r2SCAN+rVV10 gives the etch reaction ScF3(s) + 2 Hacnac(g) → ScF(acnac)2(g) + 2 HF(g) (acnac = 4-iminopent-2-en-2-olate) of ScF3 bulk [Pm-3m] an overall reaction energy per atom removed of 3.11 eV.

RPBE//r2SCAN+rVV10 gives the etch step (*O)SiF3 + HF(g) + NH3(g) → *OH + NH3(g) + SiF4(g) (HF breaking the last Si-O back bond, with NH3 as the proton's relay; once the site has reacted with 2 HF) on α-cristobalite SiO2(101) surface with 4.9 NH2 groups per nm² (1.63 nm² cell) (remark: r2SCAN+rVV10 missed its lab check on barriers; the surface is metastable, as it has a lower form) an activation barrier (from the adsorbed state) of 0.72 eV, a transition-state energy (relative to the separated reactants) of 0.11 eV and a reverse barrier (from an intermediate) of 0.46 eV.

DD-PBE0 on HSE06 geometries predicts that vanadium substituting for aluminum in aluminium nitride (charge 0, spin 1, about C3v symmetry, nucleus: V with 4 N at 1.96 to 2.01 Å, part of the defect and with the most spin) (remark: transition-metal guests' couplings missed their lab check; the orbital term is left out, and may be large) has an isotropic ⁵¹V hyperfine coupling a of -94.6 MHz and an axial ⁵¹V hyperfine coupling b (A∥ = a + 2b) of 12.1 MHz.

harmonic transition-state theory on optB88-vdW//rev-vdW-DF2 predicts that the reaction HCOOH* → HCO* + OH* on Ru(0001) precovered with 1.3 (Cp) per nm² (1.59 nm² cell) (remark: the same calculation in rev-vdW-DF2 missed its lab check on clean surfaces' barriers; any barrier to entering the layer is left out) has a log10 of the reaction probability per collision from the gas (300 °C, if the layer doesn't block it) of 0.0.

HSE06-D3(BJ)//r2SCAN+rVV10 predicts that the reaction O-H* + SiH3(NiPr2) → O-SiH3* + HNiPr2 (first ligand exchange) on hydroxylated β-Ga2O3(010), with 5.8 terminal OH and 5.8 bridging OH per nm² (1.37 nm² cell) (remark: other bonds change too) has a calculated gap of the thin slab with its surface states (after the step, with any gaseous product gone) of 4.60 eV, a highest occupied level of the slab (after the step, with any gaseous product gone, relative to vacuum) of -7.82 eV and a lowest unoccupied level of the slab (after the step, with any gaseous product gone, relative to vacuum) of -3.22 eV.

binary-encounter-Bethe (BEB) theory on G0W0 levels//ωB97X-D3(BJ) predicts that gaseous Hf(SH)3 (name: tris(sulfanyl)hafnium) (remark: not checked against measurements) has an electron-impact ionization rate coefficient (Maxwellian electrons, kT = 2 eV) of 9.9e-16 m³/s, an electron-impact ionization rate coefficient (Maxwellian electrons, kT = 3 eV) of 6.5e-15 m³/s, an electron-impact ionization rate coefficient (Maxwellian electrons, kT = 5 eV) of 3.5e-14 m³/s and an electron-impact ionization rate coefficient (Maxwellian electrons, kT = 10 eV) of 1.5e-13 m³/s.

harmonic transition-state theory on RPBE//rev-vdW-DF2 gives the elementary step MoO2Br2* → MoO2Br* + Br* on the Si termination of tetragonal MoSi2(112) at 8.1 nm⁻² Cl precoverage (1.24 nm² cell) (remark: the surface itself rearranges; an adsorbed state may be short-lived; the layer has a lower arrangement that the search missed; the barrier may be far too high, as the path may not begin at the reactant's lowest pose; the saddle has no imaginary mode on a rigid slab; the layer rearranges into a higher form than its reference, and a lower one may exist; may include a further rebuilding of the surface; may be too fast, as any rise to the separated fragments isn't counted; the reactant is unbound in this method, so this means little) a log10 of the forward rate constant in s⁻¹ (200 °C) of -18.9, a log10 of the forward rate constant in s⁻¹ (300 °C) of -13.6 and a log10 of the forward rate constant in s⁻¹ (400 °C) of -9.9.

hybrid DFT (HSE06) predicts that substitutional O on the C site with added H near the SiO2/4H-SiC{0001} interface (4.2 Å into the 4H-SiC from interface 1, the Si face, (0001), of 4H-SiC against SiO2) (remark: one site in one model; shallow levels aren't counted) has a stable charge with the Fermi level at the VBM of 4H-SiC of 3 e and a stable charge with the Fermi level at the CBM of 4H-SiC of -1 e.

LAK on r2SCAN geometries gives V-doped ZnO (P63mc, 1.39% of Zn sites substituted, 5.9×10²⁰ cm⁻³) (periodic array of neutral dopants, at the undoped r2SCAN lattice, no spin-orbit coupling) (remark: not checked against measurements; one dopant per cell can't show mixed charge states) a number of free electrons per dopant of 1.

DFT (r2SCAN) predicts that an O atom (bonded to 2 In, 1 Ga and 1 Zn; 3.15 Å from the defect) at an O vacancy holding one H (charge -1; as H on metal; the missing O was bonded to 1 In, 2 Ga and 1 Zn; nearest metals Ga at 1.8 Å, In at 1.9 Å, Ga at 2.3 Å, Zn at 2.3 Å and Ga at 3.5 Å) in amorphous In-Ga-Zn oxide (In:Ga:Zn = 3:2:1) (remark: such values missed their lab check; a learned potential made the glass; metals trap two of the electrons, and in HSE06 such forms are almost never as stable as charge +1) has a quadrupole coupling C_Q of ¹⁷O of 2.54 MHz and a field-gradient asymmetry η of 0.51.

DFT (r2SCAN) predicts that a Zn atom (neighbours O at 1.87, 1.93, 1.97 and 2.10 Å; nearest metal Zn at 2.85 Å; 2.47 Å from the defect) at an O vacancy (charge +2; the missing O was bonded to 2 Ga and 2 Zn; nearest metals Ga at 2.2 Å, Zn at 2.4 Å, Zn at 2.5 Å, Ga at 2.6 Å and Ga at 3.2 Å) in Ga-Zn-O in the amorphous phase (Ga:Zn at. ratio 1:1) (remark: not checked against measurements; a learned potential made the glass; without the cell's charged background, about 0.2 eV higher per unit of positive charge; with the core hole its sign may differ) has an initial-state Zn 1s binding-energy shift (relative to its element's mean in the defect-free film) of -0.01 eV and an initial-state Zn 1s binding-energy shift (relative to the same atom without the defect) of 0.65 eV.

DFT-PBEsol predicts that Cu_Zn in zinc(II) oxide (charge +1, 2 unpaired electrons) (remark: its small supercell probably lowers the symmetry; from a small supercell, whose images affect the defect strongly) has a distance from Cu to O (the 2 nearest O) of 1.94 Å, a distance from Cu to O (the 3rd nearest O) of 1.94 Å and a distance from Cu to O (the 4th nearest O) of 1.96 Å.